Calculated properties

Crystal  Symmetry  System  Theory  Remark  Result  experiment
orthorhombic ordered CaS$_{0.25}$Se$_{0.75}$  No. 65  -  HSE06  -  E$_{f}$ -2.23 eV per atom  -
RhNi2Cu5  C2/m  -  r2SCAN  -  reflectance (589 nm) 64.14 %; 589 nm refractive index 2.437; k at 589 nm 3.921; 193 nm refractive index 1.255; k at 193 nm 1.816  -
tetragonal Mo$_{10}$CuNiAl$_{4}$ intermetallic  No. 121  -  r2SCAN  -  density of states within about 0.4 eV of the Fermi energy 0.601 states/eV per atom  -
orthorhombic Re$_{3}$Fe$_{3}$Ga$_{2}$ intermetallic  No. 47  -  MACE-MPA-0 (machine-learned potential)  without LO-TO splitting  highest optical phonon frequency at Γ 222 1/cm  -
Sr2VSe4  I4/mmm  -  PBEsol  -  mean atomic volume 25.2 Å³/atom  -
monoclinic C$_{26}$H$_{16}$Se$_{2}$  No. 14  -  r2SCAN+D3(BJ)  doubtful  electron effective mass m* 1.14 m0  -
Rb2NiH4  I4/mmm  -  PBEsol  -  C$_{33}$ 31.91 GPa; C$_{44}$ 6.98 GPa; VRH Poisson's ratio 0.296; polycrystalline longitudinal sound velocity 2.925 km/s; speed of sound (shear waves, polycrystal) 1.573 km/s; Debye temperature from elastic constants 195.2 K  -
tetragonal Ti$_{2}$PdRh$_{5}$ intermetallic  No. 139  -  LDA  doubtful: it includes the strain energy of another functional's geometry  E$_{f}$ -0.64 eV per atom  -
trigonal In$_{2}$Al$_{4}$P$_{5}$Sb  No. 156  -  SCAN+rVV10  doubtful: it includes the strain energy of another functional's geometry  E$_{f}$ -0.47 eV per atom  -
monoclinic MgLi$_{2}$SiS$_{2}$Se$_{2}$  No. 6  ordered Pm structure with 58% unlike-atom pairs  PET-MAD-S 1.6 (machine-learned potential)  -  E$_{f}$ -1.24 eV per atom  -
tetragonal ordered Hf$_{0.5}$Zr$_{0.5}$O$_{2}$  No. 88  (001)-plane biaxial strain: +1%, cell clamped out of plane  PBEsol  -  static dielectric constant ε$_{0}$ 91.8  Hf0.5Zr0.5O2 (alloy, mixed orthorhombic/tetragonal): static permittivity 61 (298 K, 10 nm ALD film, oxygen-deficient (0.1 s ozone dose), 1 kHz, zero bias, small-signal capacitance)
Sr4Zr3O10  I4/mmm  -  rigid-ion Morse (force field)  -  G$_{H}$ 79.94 GPa; Hill-averaged Young's modulus 203.3 GPa; C$_{11}$ 353.7 GPa; C$_{12}$ 59.90 GPa; C$_{13}$ 60.04 GPa; C$_{33}$ 275.5 GPa  -
tetragonal cesium scandium iodide (Cs$_{2}$ScI$_{5}$)  No. 123  +1.5% axial strain in the [001] direction  LAK  doubtful  electron effective mass m* 2.85 m0  -
orthorhombic Ta$_{3}$NbW$_{2}$Co$_{2}$ intermetallic  No. 25  -  MACE-MPA-0 (machine-learned potential)  -  E$_{f}$ -0.09 eV per atom  -
kesterite Cu$_{2}$ZnSiS$_{4}$  No. 82  -  r2SCAN  -  hole conductivity effective mass (directional harmonic mean) 1.143 m0; G$_{H}$ 38.78 GPa; Hill-averaged Young's modulus 101.3 GPa; C$_{11}$ 119.8 GPa; C$_{12}$ 68.31 GPa  -
orthorhombic NbFeIrNi intermetallic  No. 47  under biaxial strain of -3% in the (001) plane  PBEsol  -  magnetic moment per atom 0.34 μB/atom  -
orthorhombic Ta$_{2}$Ir$_{5}$Rh intermetallic  No. 38  -  PET-OMat-S (machine-learned potential)  without LO-TO splitting  highest optical phonon frequency at Γ 215 1/cm  -
monoclinic Sr$_{6}$TeS$_{4}$Se  No. 12  under an applied pressure of 2 GPa  PBEsol  -  mean atomic volume 27.7 Å³/atom  -
PbNiC2O6  R-3m  at 7.5 GPa  LAK  -  calculated band-gap energy 2.73 eV  -
tetragonal neptunium nickel silicide (NpNi$_{2}$Si$_{2}$)  No. 139  under biaxial strain of +2.25% in the (110) plane  SevenNet-0 (machine-learned potential)  -  energy difference ΔE with respect to the unstrained lattice 7.819 meV per atom; mean in-plane normal stress in the tension-positive convention 3.791 GPa  -
hexagonal cesium barium arsenide (CsBaAs)  No. 189  -  PBEsol  -  crystallographic density D$_{x}$ 5.030 g/cc; mean nearest-neighbour distance 3.443 angstrom; lattice parameter a 8.908 angstrom; unit-cell parameter c 4.974 angstrom; average of the 12 shortest interatomic distances from the Cs site 3.768 angstrom  -
trigonal iron nickel cobalt nitride (FeNi$_{2}$Co$_{9}$N$_{3}$)  No. 164  -  r2SCAN  -  magnetic moment per atom 1.28 μB/atom  -
rhombohedral Bi$_{2}$SbGaS$_{6}$  No. 160  -  r2SCAN+D3(BJ)  -  E$_{f}$ -0.47 eV per atom  -
rhombohedral PtRu intermetallic  No. 166  -  BEEF-vdW  -  mean atomic volume 14.9 Å³/atom  -